Calculations on NbV3S10 in Pm with r²SCAN (remark: doubtful: it includes the strain energy of another functional's geometry) yield a formation energy referenced to the P21/m phases of V2S5 and Nb2S5 of 10.48 meV atom⁻¹.